Relaxed structures from a DFT study of interstitial Zn at the As core of the Lomer edge dislocation in GaAs (F-43m)

They can include metastable forms and reference structures, such as a clean host or a free molecule. Learned potentials proposed many of the starting structures, and made any amorphous part.

The defect in the dipole's cell (As280Ga280Zn, charge -1, net moment 1 μB), relaxed in r2SCAN:
561
Lattice="19.9079 -20.1493 -2.0116 19.9108 20.1493 1.9971 0 0 16.0337" pbc="T T T"
Ga 19.973 -17.997 0.001
As 22.061 -16.56 -0.005
As 18.113 -16.483 0.004
Ga 24.432 -12.286 -0.007
Ga 20.445 -12.245 -0.005
Ga 16.543 -12.148 -0.004
Ga 12.628 -11.989 -0.005
As 26.505 -10.891 -0.007
As 18.528 -10.759 -0.005
As 22.454 -10.811 -0.007
As 10.613 -10.683 -0.004
As 14.634 -10.686 -0.005
Ga 8.632 -6.682 -0.002
Ga 12.593 -6.681 -0.004
Ga 16.49 -6.571 -0.004
Ga 20.356 -6.482 -0.006
Ga 24.365 -6.476 -0.005
Ga 28.435 -6.422 0.006
Ga 32.587 -6.406 -0.002
As 10.612 -5.368 -0.003
As 6.727 -5.231 -0.002
As 14.497 -5.23 -0.004
As 18.343 -5.042 -0.007
As 22.3 -5.032 -0.008
As 26.329 -4.983 -0.014
As 30.498 -4.951 -0.022
As 34.705 -4.979 -0.012
Ga 9.398 -1.244 -0.003
Ga 11.83 -1.242 -0.002
Ga 5.568 -0.824 0.001
Ga 15.663 -0.823 -0.004
Ga 1.573 -0.74 0.003
Ga 19.666 -0.741 -0.005
Ga 23.683 -0.698 -0.005
Ga 37.39 -0.696 -0.008
Ga 27.692 -0.619 -0.017
Ga 33.473 -0.576 -0.005
As 19.571 -19.4 2
Ga 18.31 -15.08 2.01
Ga 22.267 -15.138 2.001
As 20.342 -13.663 2.003
As 24.351 -13.736 1.999
As 16.475 -13.524 2.001
Ga 18.525 -9.366 2
Ga 22.452 -9.366 1.999
Ga 26.49 -9.409 2.003
Ga 30.521 -9.404 1.996
Ga 10.613 -9.341 2
Ga 14.621 -9.341 1.999
As 8.605 -8.024 2.002
As 12.62 -8.023 2
As 16.571 -7.94 2
As 20.463 -7.905 1.999
As 24.457 -7.934 2
As 28.489 -7.903 2.01
Ga 10.614 -4.035 2.001
Ga 6.846 -3.87 2.002
Ga 14.382 -3.869 2.001
Ga 18.149 -3.629 1.998
Ga 22.111 -3.6 1.996
Ga 26.185 -3.535 1.998
Ga 30.479 -3.479 2.009
Ga 34.862 -3.529 1.996
As 8.79 -2.517 2.001
As 12.436 -2.517 2.002
As 5.128 -2.216 2.004
As 16.101 -2.215 1.999
As 20.032 -2.148 1.998
As 24.031 -2.116 1.996
As 37.02 -2.112 1.991
As 28.171 -2.03 1.998
As 32.883 -2.017 1.991
Ga 8.191 1.91 2.005
Ga 13.042 1.91 2.001
Ga 4.069 2.101 2.008
Ga 17.165 2.1 2
Ga 21.172 2.149 2.001
Ga 25.093 2.222 2.009
Ga 35.98 2.248 2.026
Ga 28.787 2.662 2.007
Ga 32.266 2.66 2.003
As 10.616 3.109 2.003
As 6.25 3.469 2.005
As 14.982 3.468 2.002
As 19.082 3.586 2
As 23.042 3.65 2
As 26.765 3.922 1.995
As 34.286 3.925 1.995
As 30.527 4.255 1.987
Ga 8.599 7.718 2.004
Ga 12.631 7.719 2.002
Ga 16.706 7.864 2
Ga 20.695 7.901 1.999
Ga 24.594 7.999 1.996
Ga 28.51 8.159 1.993
As 10.614 9.24 2.004
As 14.631 9.261 2.002
As 18.684 9.337 2.001
As 22.609 9.389 1.996
As 26.503 9.461 1.995
Ga 24.645 13.578 1.996
Ga 16.765 13.676 2.004
Ga 20.777 13.668 2
As 18.832 15.119 1.999
As 22.791 15.107 1.997
Ga 19.959 -18.001 4.005
As 22.052 -16.564 4.002
As 18.086 -16.504 4.004
Ga 24.433 -12.285 4.006
Ga 20.447 -12.242 4.005
Ga 16.541 -12.147 4.005
Ga 12.626 -11.99 4.004
As 26.507 -10.89 4.009
As 18.528 -10.759 4.004
As 22.456 -10.809 4.004
As 10.612 -10.682 4.005
As 14.632 -10.687 4.003
Ga 8.631 -6.682 4.006
Ga 12.594 -6.681 4.004
Ga 16.493 -6.57 4.004
Ga 20.364 -6.478 4.001
Ga 24.381 -6.466 4.001
Ga 28.49 -6.375 3.993
Ga 32.554 -6.371 3.989
As 10.612 -5.367 4.005
As 6.727 -5.23 4.006
As 14.499 -5.23 4.005
As 18.348 -5.041 4.002
As 22.311 -5.03 4.001
As 26.355 -4.978 4.006
As 34.69 -4.973 4.005
As 30.521 -4.867 4.044
Ga 9.397 -1.244 4.006
Ga 11.83 -1.242 4.006
Ga 5.56 -0.824 4.009
Ga 15.669 -0.824 4.004
Ga 1.553 -0.742 4.01
Ga 19.677 -0.743 4.003
Ga 23.71 -0.699 4.004
Ga 37.341 -0.695 4.001
Ga 27.776 -0.635 4.023
Ga 33.277 -0.629 4.02
As 7.754 0.528 4.008
As 13.474 0.529 4.005
As 3.688 0.696 4.01
As 17.542 0.695 4.003
As 21.569 0.747 4.002
As 25.595 0.828 3.998
As 35.461 0.836 3.997
As 29.279 1.316 3.999
As 31.773 1.319 3.999
Ga 10.616 4.636 4.008
Ga 6.408 4.912 4.01
Ga 14.823 4.912 4.006
Ga 18.874 5.01 4.005
Ga 22.836 5.059 4.006
Ga 26.677 5.294 4.001
Ga 34.371 5.297 4
Ga 30.525 5.558 3.994
As 8.583 6.215 4.009
As 12.648 6.216 4.008
As 16.788 6.413 4.007
As 20.802 6.48 4.004
As 24.662 6.623 4
As 28.517 6.823 3.996
As 32.532 6.826 3.996
Ga 14.642 10.747 4.01
Ga 18.683 10.783 4.006
Ga 22.611 10.783 4.002
Ga 26.514 10.807 3.999
As 16.678 12.218 4.009
As 20.673 12.244 4.004
As 24.564 12.209 4
As 12.639 12.255 4.014
Ga 22.991 16.52 4.002
Ga 19.029 16.551 4.004
As 21.109 18.003 4.002
As 19.565 -19.402 6.007
Ga 18.303 -15.086 6.003
Ga 22.263 -15.141 6.006
As 20.337 -13.667 6.005
As 24.348 -13.74 6.006
As 16.473 -13.526 6.007
Ga 18.528 -9.364 6.007
Ga 22.458 -9.362 6.006
Ga 26.508 -9.386 6.007
Ga 30.524 -9.387 6.005
Ga 10.613 -9.34 6.009
Ga 14.622 -9.34 6.007
As 8.604 -8.024 6.01
As 12.62 -8.023 6.008
As 16.573 -7.939 6.008
As 20.467 -7.902 6.006
As 24.464 -7.927 6.005
As 28.51 -7.866 6.01
Ga 10.613 -4.034 6.01
Ga 6.844 -3.869 6.01
Ga 14.382 -3.867 6.009
Ga 18.151 -3.628 6.006
Ga 22.118 -3.596 6.005
Ga 26.222 -3.496 6.003
Ga 34.824 -3.494 6.003
Zn 30.522 -3.344 6.006
As 8.789 -2.518 6.01
As 12.436 -2.517 6.01
As 5.124 -2.217 6.012
As 16.103 -2.216 6.007
As 20.035 -2.149 6.006
As 24.039 -2.12 6.004
As 37.007 -2.117 6
As 28.209 -2.025 5.999
As 32.839 -2.021 5.998
Ga 8.187 1.909 6.012
Ga 13.043 1.91 6.009
Ga 4.062 2.099 6.014
Ga 17.169 2.099 6.007
Ga 21.179 2.147 6.006
Ga 25.112 2.206 6.006
Ga 35.94 2.211 6.006
Ga 28.793 2.66 6.003
Ga 32.257 2.662 6.002
As 10.615 3.108 6.011
As 6.246 3.468 6.013
As 14.984 3.468 6.01
As 19.086 3.585 6.008
As 23.054 3.641 6.006
As 26.77 3.919 6.002
As 34.279 3.922 6.001
As 30.524 4.262 6
Ga 8.602 7.722 6.014
Ga 12.629 7.723 6.013
Ga 16.703 7.866 6.012
Ga 20.692 7.903 6.007
Ga 24.595 8 6.005
Ga 28.51 8.158 6.001
As 10.615 9.245 6.016
As 14.629 9.264 6.017
As 18.682 9.338 6.01
As 22.609 9.389 6.006
As 26.504 9.461 6.003
Ga 24.644 13.579 6.004
Ga 16.755 13.686 6.011
Ga 20.772 13.671 6.007
As 18.826 15.121 6.008
As 22.789 15.107 6.006
Ga 19.965 -17.999 8.007
As 22.055 -16.563 8.009
As 18.097 -16.495 8.006
Ga 24.434 -12.284 8.007
Ga 20.445 -12.245 8.007
Ga 16.543 -12.147 8.009
Ga 12.627 -11.989 8.011
As 26.508 -10.887 8.005
As 18.529 -10.759 8.01
As 22.455 -10.811 8.007
As 10.612 -10.682 8.013
As 14.633 -10.686 8.011
Ga 8.631 -6.682 8.014
Ga 12.594 -6.681 8.012
Ga 16.493 -6.569 8.012
Ga 20.365 -6.478 8.01
Ga 24.385 -6.463 8.007
Ga 28.499 -6.359 8.021
Ga 32.547 -6.357 8.021
As 10.612 -5.367 8.014
As 6.726 -5.231 8.014
As 14.499 -5.23 8.013
As 18.349 -5.041 8.01
As 22.313 -5.03 8.008
As 26.359 -4.974 8.001
As 34.686 -4.97 8.003
As 30.523 -4.841 7.985
Ga 9.397 -1.243 8.014
Ga 11.83 -1.241 8.014
Ga 5.558 -0.825 8.017
Ga 15.669 -0.824 8.011
Ga 1.548 -0.742 8.018
Ga 19.679 -0.743 8.01
Ga 23.715 -0.699 8.006
Ga 37.332 -0.697 8.003
Ga 27.788 -0.639 7.981
Ga 33.258 -0.639 7.986
As 7.753 0.528 8.016
As 13.474 0.528 8.013
As 3.685 0.695 8.018
As 17.543 0.695 8.011
As 21.571 0.746 8.009
As 25.601 0.825 8.01
As 35.447 0.829 8.008
As 29.278 1.32 8.006
As 31.771 1.322 8.005
Ga 10.616 4.636 8.015
Ga 6.408 4.912 8.016
Ga 14.823 4.912 8.013
Ga 18.874 5.009 8.011
Ga 22.836 5.059 8.006
Ga 26.679 5.292 8.006
Ga 34.369 5.295 8.005
Ga 30.523 5.56 8.005
As 8.583 6.215 8.017
As 12.647 6.216 8.016
As 16.788 6.411 8.014
As 20.802 6.48 8.009
As 24.664 6.621 8.007
As 28.515 6.825 8.006
As 32.531 6.826 8.005
Ga 14.63 10.766 8.016
Ga 18.679 10.786 8.013
Ga 22.608 10.785 8.009
Ga 26.514 10.807 8.007
As 16.674 12.224 8.015
As 20.669 12.247 8.011
As 24.563 12.209 8.008
As 12.627 12.286 8.02
Ga 22.986 16.521 8.01
Ga 19.02 16.555 8.012
As 21.103 18.001 8.011
As 19.58 -19.397 10.013
Ga 18.309 -15.081 10.008
Ga 22.267 -15.139 10.012
As 20.341 -13.664 10.012
As 24.351 -13.737 10.012
As 16.476 -13.523 10.014
Ga 18.526 -9.366 10.014
Ga 22.453 -9.367 10.01
Ga 26.496 -9.4 10.009
Ga 30.523 -9.396 10.015
Ga 10.613 -9.341 10.017
Ga 14.622 -9.341 10.015
As 8.604 -8.025 10.018
As 12.62 -8.024 10.016
As 16.572 -7.94 10.015
As 20.464 -7.905 10.013
As 24.458 -7.933 10.007
As 28.495 -7.89 10.006
Ga 10.613 -4.034 10.018
Ga 6.844 -3.869 10.018
Ga 14.382 -3.868 10.017
Ga 18.152 -3.628 10.014
Ga 22.12 -3.598 10.012
Ga 26.215 -3.525 10.006
Ga 34.827 -3.519 10.01
Ga 30.519 -3.403 10.001
As 8.789 -2.517 10.017
As 12.436 -2.517 10.018
As 5.124 -2.217 10.021
As 16.102 -2.216 10.016
As 20.036 -2.149 10.014
As 24.044 -2.118 10.011
As 37 -2.115 10.009
As 28.204 -2.022 10.005
As 32.841 -2.015 10.018
Ga 8.189 1.91 10.02
Ga 13.041 1.91 10.016
Ga 4.065 2.1 10.02
Ga 17.165 2.1 10.014
Ga 21.174 2.149 10.01
Ga 25.096 2.219 9.999
Ga 35.957 2.225 9.995
Ga 28.791 2.658 10.01
Ga 32.257 2.662 10.007
As 10.615 3.108 10.019
As 6.248 3.468 10.02
As 14.982 3.468 10.017
As 19.083 3.586 10.015
As 23.044 3.649 10.009
As 26.768 3.919 10.01
As 34.281 3.922 10.008
As 30.523 4.26 10.009
Ga 8.603 7.724 10.019
Ga 12.629 7.725 10.019
Ga 16.703 7.868 10.016
Ga 20.693 7.902 10.013
Ga 24.593 8 10.01
Ga 28.51 8.159 10.01
As 10.615 9.249 10.019
As 14.627 9.267 10.017
As 18.682 9.338 10.016
As 22.608 9.39 10.012
As 26.502 9.461 10.011
Ga 24.643 13.579 10.012
Ga 16.752 13.689 10.018
Ga 20.771 13.672 10.015
As 18.824 15.122 10.016
As 22.787 15.107 10.014
Ga 19.972 -17.997 12.016
As 22.06 -16.561 12.017
As 18.107 -16.488 12.015
Ga 24.432 -12.286 12.017
Ga 20.445 -12.245 12.017
Ga 16.543 -12.148 12.019
Ga 12.628 -11.989 12.02
As 26.506 -10.89 12.015
As 18.529 -10.759 12.019
As 22.455 -10.811 12.016
As 10.613 -10.683 12.021
As 14.634 -10.686 12.02
Ga 8.631 -6.682 12.022
Ga 12.593 -6.681 12.02
Ga 16.49 -6.571 12.019
Ga 20.358 -6.481 12.016
Ga 24.367 -6.476 12.011
Ga 28.448 -6.399 12.008
Ga 32.584 -6.387 12.019
As 10.612 -5.367 12.022
As 6.727 -5.231 12.023
As 14.497 -5.23 12.021
As 18.344 -5.042 12.019
As 22.302 -5.031 12.017
As 26.332 -4.981 12.015
As 34.702 -4.968 12.024
As 30.506 -4.903 11.998
Ga 9.397 -1.244 12.021
Ga 11.829 -1.242 12.022
Ga 5.563 -0.824 12.024
Ga 15.664 -0.823 12.019
Ga 1.561 -0.74 12.023
Ga 19.668 -0.741 12.015
Ga 23.693 -0.696 12.009
Ga 37.356 -0.693 12.006
Ga 27.73 -0.615 11.991
Ga 33.323 -0.597 12.007
As 7.756 0.529 12.024
As 13.472 0.529 12.021
As 3.693 0.697 12.025
As 17.536 0.697 12.018
As 21.558 0.749 12.015
As 25.57 0.84 12.001
As 35.488 0.852 11.997
As 29.274 1.309 12.013
As 31.774 1.318 12.01
Ga 10.616 4.636 12.023
Ga 6.409 4.912 12.024
Ga 14.823 4.912 12.021
Ga 18.873 5.009 12.018
Ga 22.835 5.06 12.014
Ga 26.676 5.296 12.009
Ga 34.372 5.298 12.008
Ga 30.525 5.562 12.011
As 8.583 6.216 12.023
As 12.647 6.216 12.022
As 16.787 6.413 12.02
As 20.801 6.48 12.018
As 24.661 6.624 12.015
As 28.515 6.825 12.014
As 32.533 6.827 12.012
Ga 14.638 10.756 12.023
Ga 18.682 10.785 12.02
Ga 22.61 10.783 12.017
Ga 26.514 10.807 12.015
As 16.676 12.222 12.02
As 20.672 12.245 12.018
As 24.564 12.209 12.016
As 12.636 12.27 12.023
Ga 22.985 16.521 12.018
Ga 19.016 16.554 12.02
As 21.101 18.001 12.019
As 19.597 -19.392 14.026
Ga 18.307 -15.081 14.024
Ga 22.266 -15.14 14.023
As 20.341 -13.665 14.023
As 24.35 -13.738 14.022
As 16.475 -13.524 14.024
Ga 18.526 -9.366 14.024
Ga 22.452 -9.368 14.021
Ga 26.491 -9.403 14.02
Ga 30.52 -9.406 14.021
Ga 10.613 -9.34 14.025
Ga 14.622 -9.341 14.024
As 8.605 -8.024 14.027
As 12.62 -8.023 14.025
As 16.572 -7.939 14.024
As 20.463 -7.904 14.022
As 24.456 -7.933 14.02
As 28.496 -7.891 14.018
Ga 10.613 -4.035 14.026
Ga 6.849 -3.87 14.027
Ga 14.376 -3.869 14.025
Ga 18.133 -3.629 14.023
Ga 22.071 -3.602 14.021
Ga 26.094 -3.525 14.015
Ga 34.932 -3.509 14.029
Ga 30.406 -3.422 13.984
As 8.791 -2.517 14.026
As 12.433 -2.517 14.026
As 5.135 -2.215 14.029
As 16.091 -2.214 14.024
As 20.007 -2.145 14.022
As 23.971 -2.113 14.02
As 37.07 -2.107 14.018
As 28.024 -2.011 13.989
As 33.024 -1.961 14.02
Ga 8.191 1.91 14.028
Ga 13.041 1.91 14.025
Ga 4.069 2.101 14.029
Ga 17.165 2.1 14.023
Ga 21.173 2.148 14.02
Ga 25.099 2.221 14.01
Ga 35.969 2.241 13.996
Ga 28.788 2.667 14.002
Ga 32.263 2.665 14.003
As 10.616 3.109 14.027
As 6.25 3.469 14.028
As 14.982 3.468 14.025
As 19.083 3.586 14.023
As 23.045 3.648 14.02
As 26.765 3.924 14.015
As 34.284 3.926 14.014
As 30.526 4.261 14.017
Ga 8.6 7.719 14.028
Ga 12.63 7.72 14.027
Ga 16.705 7.864 14.025
Ga 20.694 7.902 14.022
Ga 24.594 8 14.02
Ga 28.509 8.159 14.018
As 10.614 9.241 14.027
As 14.63 9.262 14.026
As 18.683 9.337 14.024
As 22.608 9.39 14.021
As 26.503 9.461 14.02
Ga 24.645 13.578 14.02
Ga 16.762 13.682 14.025
Ga 20.775 13.669 14.022
As 18.831 15.121 14.025
As 22.791 15.107 14.023
Ga 30.686 -1.554 15.805
As 7.759 0.53 16.033
As 13.472 0.53 16.03
As 3.7 0.699 16.036
As 17.535 0.697 16.028
As 21.555 0.751 16.028
As 25.553 0.85 16.03
As 35.561 0.895 16.037
As 29.261 1.331 16.016
As 31.796 1.321 16.015
Ga 10.616 4.635 16.032
Ga 6.408 4.911 16.033
Ga 14.824 4.911 16.03
Ga 18.874 5.008 16.028
Ga 22.837 5.059 16.026
Ga 26.678 5.293 16.023
Ga 34.373 5.295 16.022
Ga 30.525 5.561 16.021
As 8.583 6.214 16.032
As 12.648 6.214 16.031
As 16.789 6.411 16.029
As 20.802 6.48 16.027
As 24.663 6.623 16.024
As 28.516 6.824 16.023
As 32.533 6.825 16.021
Ga 14.643 10.75 16.031
Ga 18.684 10.781 16.029
Ga 22.61 10.783 16.026
Ga 26.514 10.807 16.024
As 16.679 12.218 16.03
As 20.672 12.245 16.027
As 24.564 12.209 16.025
As 12.633 12.262 16.031
Ga 23.002 16.52 16.027
Ga 19.062 16.551 16.029
As 21.129 18.006 16.028
